Computed values

At the r2SCAN molecular dynamics level, the recoil ejection of O from the surface of initially bare Al(110), then modified (added O: 13.3 per nm²) (kick along the outward normal to the O atom, which has 2 O-Al bonds to the surface and is outermost, 0.90 nm² cell at 0 K, one trajectory after a recoil of 10.72 eV) shows an upward displacement of the O atom at 4.86 fs of 0.54 angstrom, an upward displacement of the O atom at 10.49 fs of 1.07 angstrom, an upward displacement of the O atom at 16.59 fs of 1.50 angstrom, an upward displacement of the O atom at 26.66 fs of 2.02 angstrom, an upward displacement of the O atom at 39.33 fs of 2.54 angstrom and an upward displacement of the O atom at 54.89 fs of 3.06 angstrom.
At the r2SCAN molecular dynamics level, the recoil ejection of O from the surface of rearranged form of fluorinated wurtzite ZnO(10-10), with F (7.915 eV primary knock-on atom O, 1.75 Å deeper than the outermost atom, 4 O–Zn bonds to the slab, directed along the normal toward vacuum, 1.34 nm² cell, 0 K, one simulation) shows an upward displacement of the O atom at 5.63 fs of 0.54 angstrom, an upward displacement of the O atom at 11.93 fs of 1.07 angstrom, an upward displacement of the O atom at 18.26 fs of 1.51 angstrom, an upward displacement of the O atom at 27.92 fs of 2.04 angstrom, an upward displacement of the O atom at 40.06 fs of 2.56 angstrom and an upward displacement of the O atom at 55.95 fs of 3.08 angstrom.